## Fe3Zn in Cmmm
DFT (r2SCAN) results
calculated density: 7.93 g cm⁻³
decomposition energy (negative if stable): 10 meV atom⁻¹
cohesive energy: 3.87 eV per atom
density of states at the Fermi energy: 0.36 per eV per atom